Simulation summary

C₁₀H₁₀AgF₆N₄PS (P2₁2₁2, no. 18)
functional: r2SCAN+rVV10
ρ_calc: 2.30 g/cm^3